CaRuNiGa2 (I-4m2), (100) surface, 8.3 Å film by LDA => work function 4.16 eV
MnFe₂Co₈Ni (No. 35), (010) slab, t_film = 10.5 Å by r²SCAN => work function 4.45 eV
FePt₂ (No. 141), (001) slab, t_film = 5.7 Å by HSE => work function 5.12 eV
Zr3RhCo2Ga3 (P-62m), (10-10) surface, 6.0 Å film by r²SCAN => work function 3.75 eV
Ir₂In₅, slab cut parallel to the (001) plane, thickness ~11 Å, Zn replacing the outermost In atoms by HSE => work function 4.33 eV
OsOF3 (Cmcm), sheet, 1 layer by optPBE-vdW => work function 7.93 eV
NbMo4 (I4/m), (110) surface, 15.0 Å film by r²SCAN => work function 3.84 eV
La₆In₂Sb, slab cut parallel to the (101̄0) plane, around 8 Å in thickness, indices relative to the ordered structure's axes, outermost In exchanged for Ga by PBEsol+SOC => work function 2.98 eV
CoSn, slab cut parallel to the (101̄0) plane, thickness ~10 Å, Pb replacing the outermost Sn atoms by PBEsol+SOC => work function 4.15 eV
ScZr₂Zn₅ (No. 139), (100) slab, t_film = 6.6 Å by GGA-PBEsol => work function 4.05 eV
Ru₃PtGeSi₃, slab cut parallel to the (110) plane, thickness ~11 Å, V replacing the outermost Si atoms by GGA-PBEsol => work function 4.78 eV
Hf₄FeSi (No. 124), (101) slab, t_film = 8.2 Å by LDA => work function 3.67 eV
TaMnRuGa (F-43m), (110) surface, 6.4 Å film by GGA-PBEsol => work function 4.80 eV
TaSn2Se6 (C2/m), sheet, 1 layer by r²SCAN+D3(BJ) => work function 5.33 eV
NbNiAs, slab cut parallel to the (100) plane, thickness ~9 Å, P replacing the outermost As atoms by r²SCAN => work function 4.86 eV
HfPtPd₂ (No. 63), (001) slab, t_film = 4.6 Å by r²SCAN+SOC => work function 4.92 eV